Computed values

compound	symmetry	case	functional	remark	result
uncharged aqueous species [Hf(C4H6NO4)(OH)3(H2O)2]	-	distorted octahedral, singlet, ligand bound by 1 carboxyl O, protonated at amine N; ligand, in any protonation state: L-aspartate	B3LYP-D4/C-PCM with no outer waters	-	O-H bond length of the most positive H 0.970 Å; zero-point energy 525.2 kJ/mol; coordination number of Hf 6
interstitially dissolved F in the subsurface region of CoSi2(110) terminated by Co and Si	-	weakest-bound of 8 F_ads per cell (9.9 nm⁻²) taken to its lowest-energy F_sub site ≤ 2.15 Å deep, the rest remaining F_ads	rev-vdW-DF2	the layer reconstructs the surface, and other reconstructions may be lower	largest displacement of a host atom (in the cell, from all its F atoms together) 1.68 Å; strain energy of the host lattice (in the cell, from all its F atoms together) 4.90 eV
zinc-blende GaAs	F-43m, No. 216	Ta_i defect, total magnetization (μB): 3 for q = +2, 2 for q = +1	DD-r²SCAN	such values missed their lab check	vertical emission energy if radiative (electron capture at charge +2) 0.29 eV; vertical photoionization energy (electron release from charge +1) 0.66 eV; vertical emission energy if radiative (hole capture at charge +1) 0.69 eV; vertical photoionization energy (hole release from charge +2) 1.06 eV
amorphous Ga2O3	-	O atom (bonded to 3 Ga; 2.91 Å from the defect) at interstitial H (charge -1; as a hydroxyl; nearest metals Ga at 2.4 Å, Ga at 2.6 Å, Ga at 2.8 Å, Ga at 2.8 Å and Ga at 2.9 Å)	LAK on r²SCAN geometries	such values missed their lab check; a learned potential made the glass; metals trap two of the electrons	quadrupole coupling C_Q of ¹⁷O 5.79 MHz
acid hydrolysis of the Si–N bond in the silicon nitride cluster model Si(OH)3-NHSiH3 by H3O⁺ in aqueous solution	-	4 additional explicit H₂O, etchant at 1 mol L⁻¹, associative reaction path	ωB97M-V/SMD//B3LYP-D4	this method missed its lab check	electronic energy of the reactant complex relative to the separated reactants -49.6 kJ/mol; electronic energy of the first transition state relative to the separated reactants (Si-O forms) -44.2 kJ/mol; electronic energy of the first intermediate relative to the separated reactants (adduct) -60.1 kJ/mol; electronic energy of the second transition state relative to the separated reactants (H transfer) -45.7 kJ/mol; electronic energy of the second intermediate relative to the separated reactants (adduct) -51.1 kJ/mol; electronic energy of the third transition state relative to the separated reactants (Si-N breaks) -42.0 kJ/mol
reaction Co(EtCp)2* + O* → Co(EtCp)* + cyclo[C(CH2CH3)(O)CHCHCHCH]* on Co(0001)	-	-	harmonic transition-state theory on optB88-vdW//rev-vdW-DF2	the same calculation in rev-vdW-DF2 missed its lab check on barriers; the program warned about an electronic state; the path may rise further; only an estimate, as no saddle converged	log10 of the forward rate constant in s⁻¹ (200 °C, per site at unit coverages) -6.3; log10 of the forward rate constant in s⁻¹ (300 °C, per site at unit coverages) -3.1; log10 of the forward rate constant in s⁻¹ (400 °C, per site at unit coverages) -0.8; log10 of the backward rate constant in s⁻¹ (300 °C, per site at unit coverages) -5.0
cleavage of the Ti–N bond in Ti(OH)3-NH2 by HO2⁻ in aqueous solution, the O-O bond of the attacking HO2⁻ staying whole, Ti(OH)3-NH2 modelling oxidized Ti nitride surfaces	-	pathway with the entering group first bound to the metal, at 1 M etchant with 3 more explicit waters	ωB97M-V/SMD//B3LYP-D4	this method missed its lab check; includes the metal's uptake of water; the metal may hold too few waters	electronic energy of the first transition state relative to the separated reactants (Ti-O forms and 2 H transfers) -72.7 kJ/mol; electronic energy of the second transition state relative to the separated reactants (Ti-N breaks) -95.8 kJ/mol
rupture of the Si–H bond in SiH2(OH)-H on reaction with F⁻ in aqueous medium	-	3 additional explicit water molecules, 1 M etchant, associative pathway, not the lowest path found	DLPNO-CCSD(T)/CBS//B3LYP-D4 plus ωB97M-V/SMD solvation	this method missed its lab check	Gibbs energy barrier at 25 °C (largest rise from the reactants or any minimum reached first) 94.2 kJ/mol
HfZrO4	Cmmm	Ca on Zr's site	r²SCAN	-	distance from the Ca atom to its nearest neighbour, O (charge -1) 2.23 Å; displacement of the Ca atom from the lattice site (charge -1) 0.08 Å
Al2O3 on Ge(001)	-	Ge dangling bond (backed by three Ge) (charge +1; 0.3 Å into the Ge from the interface; nearest its centre are Ge at 0.0 Å, O at 1.8 Å and Ge at 2.5 Å) in a stack	PBEsol on HSE06 geometries	atoms' shifts narrowly missed their lab check; one small model of the interface; includes a wider rearrangement of the stack	initial-state Ge 2p binding-energy shift caused by the defect (one atom 0.0 Å from the defect's centre) 0.92 eV; initial-state O 1s binding-energy shift caused by the defect (one atom 1.8 Å from the defect's centre) 2.67 eV; initial-state Ge 2p binding-energy shift caused by the defect (one atom 2.5 Å from the defect's centre, the lower in value of 2 sorts there) 0.18 eV; initial-state Ge 2p binding-energy shift caused by the defect (mean over 2 atoms 2.5 Å from the defect's centre, the higher in value of 2 sorts there) 0.32 eV; initial-state O 1s binding-energy shift caused by the defect (one atom 2.8 Å from the defect's centre) -0.48 eV; initial-state Al 2p binding-energy shift caused by the defect (one atom 3.0 Å from the defect's centre) 0.86 eV
Al diffusion along the Σ7 (321)[-111] symmetric tilt grain boundary in bcc Mo	-	-	r²SCAN	this method missed its lab check	energy of the substitutional Al above the most stable state of Al there 0.00 eV; energy of the pair of substitutional Al and a vacancy on Mo sites above the most stable state of Al there 1.49 eV; energy of the Al interstitial or interstitialcy above the most stable state of Al there 1.46 eV
HfB2	P6/mmm, No. 191	Co diffusing by the vacancy mechanism, on the Hf sublattice, in a pair with one Hf vacancy	RPBE on r²SCAN geometries	the same calculation in r2SCAN missed its lab check; may not be converged with the cell's size; an upper bound	activation energy of diffusion at a fixed vacancy concentration 4.47 eV